When Mn4Co4GeSi3 (Pm) is calculated with r²SCAN, the Ge 4p orbital occupancy per atom is 3.3, the Ge 4p-band center vs. EF (occupied states) is -4.33 eV, the Si 3p orbital occupancy per atom is 3.2 and the Si 3p-band center vs. EF (occupied states) is -4.42 eV.

We ran r2SCAN+rVV10 on Cs3AgPb2Br9 (P-3m1) and found that its Cs 5p orbital occupancy per atom is 6.0, its Cs 5p-band center vs. EF (occupied states) is -7.79 eV, its Ag 4d orbital occupancy per atom is 9.7, its Ag 4d-band center vs. EF (occupied states) is -3.27 eV, its Pb 6s orbital occupancy per atom is 1.9 and its Pb 6s-band center vs. EF (occupied states) is -7.09 eV.

When Fe2Pd3Pt2 (C2/m) is calculated with r²SCAN, the Fe 3d orbital occupancy per atom is 6.4, the Fe 3d-band center vs. EF (occupied states) is -3.89 eV, the Pd 4d orbital occupancy per atom is 9.3, the Pd 4d-band center vs. EF (occupied states) is -3.05 eV, the Pt 5d orbital occupancy per atom is 9.1 and the Pt 5d-band center vs. EF (occupied states) is -3.37 eV.

When Sc3Bi2Sb (Immm) is calculated with r2SCAN+rVV10, the Sc 3d orbital occupancy per atom is 1.8, the Sc 3d-band center vs. EF (occupied states) is -2.16 eV, the Bi 6s orbital occupancy per atom is 1.7, the Bi 6s-band center vs. EF (occupied states) is -11.05 eV, the Bi 6p orbital occupancy per atom is 4.0 and the Bi 6p-band center vs. EF (occupied states) is -2.50 eV.

When Co2Rh2IrPt2 (C2/m) is calculated with r²SCAN, the Pt 5d orbital occupancy per atom is 8.9 and the Pt 5d-band center vs. EF (occupied states) is -3.86 eV.

We ran r²SCAN on BaAuZn (P-6m2) and found that its Ba 5p orbital occupancy per atom is 6.0, its Ba 5p-band center vs. EF (occupied states) is -14.00 eV, its Au 5d orbital occupancy per atom is 9.8, its Au 5d-band center vs. EF (occupied states) is -4.68 eV, its Zn 3d orbital occupancy per atom is 10 and its Zn 3d-band center vs. EF (occupied states) is -7.55 eV.

When MgHf2Mo (P4/mmm) is calculated with r²SCAN, the Hf 5d orbital occupancy per atom is 3.1, the Hf 5d-band center vs. EF (occupied states) is -1.66 eV, the Mo 4d orbital occupancy per atom is 5.5 and the Mo 4d-band center vs. EF (occupied states) is -1.68 eV.

We ran r²SCAN on K2PuZrS4 (P2/m) and found that its K 3p orbital occupancy per atom is 6.0, its K 3p-band center vs. EF (occupied states) is -15.36 eV, its Pu 6d orbital occupancy per atom is 2.0, its Pu 5f orbital occupancy per atom is 5.5, its Pu 5f-band center vs. EF (occupied states) is -0.98 eV and its Zr 4d orbital occupancy per atom is 2.6.